Computed values

Formula  Case  Theory  Remark  Ga 2p XPS binding energy shift vs. the mean over Ga atoms in the defect-free film [eV]
a-Ga-Zn-O (cation ratio Ga:Zn = 5:1)  Ga atom (neighbours O at 1.86, 1.95, 1.98 and 2.25 Å; H at 1.55 Å; nearest metal Ga at 3.02 Å; 1.55 Å from the defect) at an O vacancy holding one H (charge -1; as H on metal; the missing O was bonded to 3 Ga; nearest metals Ga at 1.9 Å, Ga at 2.0 Å, Ga at 2.5 Å, Ga at 2.9 Å and Zn at 3.0 Å)  r²SCAN ΔSCF  not checked against measurements; a learned potential made the glass; metals trap two of the electrons; includes a lasting rearrangement of the glass; without the cell's charged background, about 0.2 eV higher per unit of positive charge  -0.18
amorphous Ga₂O₃  Ga atom (with a share of the trapped electrons; neighbours O at 1.91, 1.91 and 1.94 Å; nearest metal Ga at 2.45 Å; 1.66 Å from the defect) at an O vacancy holding one H (charge -1; as H on metal; the missing O was bonded to 3 Ga; nearest metals Ga at 1.5 Å, Ga at 1.7 Å, Ga at 2.0 Å, Ga at 3.1 Å and Ga at 3.3 Å)  HSE06 ΔSCF on r²SCAN geometries  not checked against measurements; a learned potential made the glass; metals trap two of the electrons; without the cell's charged background, about 0.2 eV higher per unit of positive charge  -0.75